DFT results

Compound & System & Method & Remark & Result \\
\hline
the reaction N2H4* + I* → NH2NH* + HI* on Mo(110) & - & rev-vdW-DF2 & not checked against measurements & reaction energy (each species adsorbed separately) 1.19 eV \\
Zn(C$_{2}$H$_{5}$)* dissociation into Zn* and C$_{2}$H$_{5}$* on Ni(111) & - & optB88-vdW//rev-vdW-DF2 & this method puts whole depositions too far uphill & reaction energy (each species adsorbed separately) 0.12 eV \\
dehydrated amorphous SiO$_{2}$ with 1.4 free OH groups per nm² and strained, exposed Si atoms & reaction [C6H6N]* + Ru(tmm)(CO)3 → [C6H6N]Ru(tmm)(CO)2* + CO (Ru(tmm)(CO)3 = tricarbonyl(trimethylenemethane)ruthenium) at a full inhibitor layer of aniline (bound by aniline → C6H6N* + H*; 1.4 per nm²), lateral cell area: 1.45 nm² & rev-vdW-DF2//r2SCAN+rVV10 & not checked against measurements; one patch of a glass that a learned potential made; the slab has a lower form & reaction energy (from the separated reactants to the adsorbed products) 0.91 eV; reaction energy (from the separated reactants to the separated products) 1.11 eV \\
amorphous HfO$_{2}$ with 6.7 OH/nm² & reaction AlMe2(OiPr) → AlMe(OiPr)* + Me* (AlMe2(OiPr) = isopropoxodimethylaluminium), lateral cell area: 1.19 nm² & rev-vdW-DF2//r2SCAN+rVV10 & not checked against measurements; one patch of a glass that a learned potential made & reaction energy (from the separated reactants to the adsorbed products) -1.79 eV \\
Al(N(CH$_{3}$)$_{2}$)Cl$_{2}$(ad) → Al(N(CH$_{3}$)$_{2}$)Cl(ad) + Cl(ad) (γ-TiAl(110) slab, Al termination) & - & r2SCAN+rVV10//rev-vdW-DF2 & this method puts whole depositions too far uphill; the slab's lower magnetic state isn't used & reaction energy (each species adsorbed separately) 0.27 eV \\
clean (111) facet of Cu & reaction Hf(NMe2)4 → C8H23HfN4* + H* (by C-H scission; Hf(NMe2)4 = tetrakis(dimethylamido)hafnium) at a full inhibitor layer of 3-hexyne (bound by hexyne → C6H9* + ½ H2; 2.7 per nm²), less one molecule per cell,, lateral cell area: 1.48 nm² & optB88-vdW//r2SCAN+rVV10 & not checked against measurements; the inhibitors move aside, over an unknown barrier & reaction energy (from the separated reactants to the adsorbed products) -0.12 eV \\
Si(100)-(2×1), with one H on each dimer atom & etch step H(g) → H (on its neighbour Si), with the surface's Si-Si parted (the first reaction of H• near the Ge-Si back bond of (*Si)2(*SiH)GeH; Ge in place of the reacting Si atom), 1.18 nm² cell & HSE06-D3(BJ)//r2SCAN+rVV10 with a CCSD(T) cluster correction & not checked against measurements & reaction energy (from the separated reactants to the product) -0.91 eV \\
the reaction Ir(cyclo[CCHCHCHCH])(C2H4)2* → Ir(C2H4)2* + cyclo[CCHCHCHCH]* on Ir(211) & - & rev-vdW-DF2 & this method puts whole depositions too far uphill & reaction energy (each species adsorbed separately) 0.03 eV \\